La4 P1 S1 Te2 (P2/m, no. 10), (10-1) face, terminated by La over TeS and, on the other side, terminated by La over PTe by r²SCAN+rVV10 => average surface energy 0.73 J/m^2, tensile surface stress averaged over both faces and all in-plane directions 1.1 N/m